[HSE06] H atom in an interstitial position near the boundary between nitrided SiO2 and 4H-SiC polar faces, d = 3.5 Å into a-SiO2 from interface #1, 4H-SiC(0001) (Si face)/SiO2 (nitrided), CN = 1 (to C) for q = +1, CN = 1 (to Si) for q = -1 (remark: one site in one model; one charge is only metastable; its depth differs with its charge; this method missed its lab check): transition level above valence band of 4H-SiC (+1/0) = 4.48 eV, transition level below conduction band of 4H-SiC (+1/0) = -1.34 eV, transition level above valence band of amorphous SiO2 (+1/0) = 7.00 eV, transition level below conduction band of amorphous SiO2 (+1/0) = 0.47 eV